Computed values

Within HSE06, tetragonal In3AlAs2Sb2 (No. 115) (uniaxial strain ε = +1.2% along [100]) is found to have a computed energy gap of 0.50 eV. Within PET-OMat-S (machine-learned potential), trigonal Ni4CuIn5 (No. 156) is found to have a min. optical phonon freq. at Γ (imag. as negative) of 12.89 1/cm. B2Br3I3 (Pm) (at 6 GPa) was studied in HSE06+D3, where its computed minimum direct band gap equals 3.279 eV. rhombohedral ZnGeS3 (No. 148) was studied in PBEsol (remark: doubtful: it relaxed to a cell whose proportions differ from the given one's by over 8%), where its cell volume per atom equals 19.0 A^3/atom. tetragonal NaAgGa2Se4 (No. 121) was studied in MACE-MPA-0 (machine-learned potential), where its cell volume per atom equals 26.6 A^3/atom. Within r2SCAN+D3(BJ), monoclinic ZrTaSn2S8 (No. 10) (in the ZrTaSn2Se8 lattice) is found to have a D(E) averaged from about 0.4 eV below to about 0.4 eV above E_F of 0.214 states/eV per atom. monoclinic CsNaO2 (No. 15) was studied in r2SCAN, where its electron band mass equals 0.74 m_0. Within PBEsol, Pt5Au (P4/mmm) is found to have a cell volume per atom of 15.3 A^3/atom.